Computed values

At the hybrid DFT (HSE06) level, Cu2STe in I-42d shows a calculated band-gap energy of 0.00 eV.